{"formula": "the reaction Mo(acac)2* → Mo(CH3C(O)CHC(CH2)O)(acac)* + H* on Mo(111)", "case": "acac: acetylacetonate", "xc": "rev-vdW-DF2", "C-H distance in the transition state (breaking bond) [Å]": 1.51, "magnitude of the transition state's imaginary frequency (rigid slab) [cm-1]": 821, "net Bader charge on the adsorbate in the transition state [e]": -1.97, "zero-point correction to the forward barrier [eV]": -0.10}
{"formula": "Ir(hfac)(CO)2* → Ir(CF3C(O)CC(CF3)O)(CO)2* + H* on Ir(211) + 2.2 Si/nm²", "case": "1.82 nm² cell, hfac: hexafluoroacetylacetonate", "xc": "rev-vdW-DF2", "C-H distance in the transition state (breaking bond) [Å]": 1.50, "magnitude of the transition state's imaginary frequency (rigid slab) [cm-1]": 875, "net Bader charge on the adsorbate in the transition state [e]": -1.24, "zero-point correction to the forward barrier [eV]": -0.18}
{"formula": "the reaction CH3CHO* → CH3CO* + H* on Pt(111)", "xc": "rev-vdW-DF2", "C-H distance in the transition state (breaking bond) [Å]": 1.21, "magnitude of the transition state's imaginary frequency (rigid slab) [cm-1]": 62, "net Bader charge on the adsorbate in the transition state [e]": -0.17, "zero-point correction to the forward barrier [eV]": -0.09}
{"formula": "the reaction Ru(dmpd)2* → Ru(CH3C(CH)CHC(CH2)CH3)(dmpd)* + H* on Ru(10-15) precovered with 1.2 dmpd per nm²", "case": "1.69 nm² cell, dmpd: 2,4-dimethylpentadienyl", "xc": "rev-vdW-DF2", "C-H distance in the transition state (breaking bond) [Å]": 1.48, "magnitude of the transition state's imaginary frequency (rigid slab) [cm-1]": 547, "net Bader charge on the adsorbate in the transition state [e]": -1.04, "zero-point correction to the forward barrier [eV]": -0.08}
{"formula": "the reaction (EtCp)* → cyclo[C(CHCH3)CHCHCHCH]* + H* on Al-terminated Ni2Al3(10-11)", "xc": "rev-vdW-DF2", "C-H distance in the transition state (breaking bond) [Å]": 1.66, "magnitude of the transition state's imaginary frequency (rigid slab) [cm-1]": 830, "net Bader charge on the adsorbate in the transition state [e]": -2.06, "zero-point correction to the forward barrier [eV]": -0.17}
{"formula": "elementary step CH3CH2I(ad) → CH2CH2I(ad) + H(ad) on acac-modified Rh(111) (ligand density 1.9 nm⁻²)", "case": "1.57 nm² cell, acac: acetylacetonate", "xc": "rev-vdW-DF2", "C-H distance in the transition state (breaking bond) [Å]": 1.54, "magnitude of the transition state's imaginary frequency (rigid slab) [cm-1]": 889, "net Bader charge on the adsorbate in the transition state [e]": 0.19, "zero-point correction to the forward barrier [eV]": -0.15}
{"formula": "reaction cod* → cyclo[CH2CH2CHCHCH2CHCHCH]* + H* on Al/Cu-terminated θ-CuAl2(101)", "case": "cod: 1,5-cyclooctadiene", "xc": "rev-vdW-DF2", "C-H distance in the transition state (breaking bond) [Å]": 1.70, "magnitude of the transition state's imaginary frequency (rigid slab) [cm-1]": 653, "net Bader charge on the adsorbate in the transition state [e]": -0.61, "zero-point correction to the forward barrier [eV]": -0.21}
{"formula": "the reaction CH3CC* → CH2CC* + H* on Al/Ru-terminated RuAl(110)", "xc": "rev-vdW-DF2", "C-H distance in the transition state (breaking bond) [Å]": 1.61, "magnitude of the transition state's imaginary frequency (rigid slab) [cm-1]": 798, "net Bader charge on the adsorbate in the transition state [e]": -1.24, "zero-point correction to the forward barrier [eV]": -0.16}
{"formula": "dissociation of adsorbed CH3CH2CH3 into adsorbed CH3CHCH3 and H on W(110)", "xc": "rev-vdW-DF2", "C-H distance in the transition state (breaking bond) [Å]": 1.57, "magnitude of the transition state's imaginary frequency (rigid slab) [cm-1]": 934, "net Bader charge on the adsorbate in the transition state [e]": -0.37, "zero-point correction to the forward barrier [eV]": -0.16}
{"formula": "reaction Ni(CH2CHCH2)(Cp)* → Ni(CH2CHCH)(Cp)* + H* on Si-terminated NiSi2(111) precovered with 15.6 Si per nm²", "case": "A = 1.15 nm²", "xc": "rev-vdW-DF2", "remark": "the surface itself rearranges; the layer rearranges into a lower form than its reference; the barrier may be too low, as DFT didn't follow the whole path", "C-H distance in the transition state (breaking bond) [Å]": 1.77, "magnitude of the transition state's imaginary frequency (rigid slab) [cm-1]": 583, "net Bader charge on the adsorbate in the transition state [e]": -0.50, "zero-point correction to the forward barrier [eV]": -0.14}
{"formula": "cyclo[CH2CH2CH2CH2CH2CH]* → cyclo[CH2CH2CH2CH2CHCH]* + H* on the Si-terminated (110) surface of Mo5Si3", "xc": "rev-vdW-DF2", "remark": "the barrier may be too low, as DFT didn't follow the whole path", "C-H distance in the transition state (breaking bond) [Å]": 1.67, "magnitude of the transition state's imaginary frequency (rigid slab) [cm-1]": 559, "net Bader charge on the adsorbate in the transition state [e]": -0.90, "zero-point correction to the forward barrier [eV]": -0.18}